{"compound": "K3Cu3P2", "space_group": "Cmcm", "system": "gap: own, wavelength: 589, thickness: 500", "method": "r²SCAN with spin-orbit coupling, by independent particles and with the shift to r²SCAN+rVV10's gap", "remark": "rough", "absorption coefficient at 589 nm with SOC [per μm]": 5.68}